First-principles data

cristobalite-type BAsO4 by G0W0@r2SCAN => computed G0W0 band gap 8.30 eV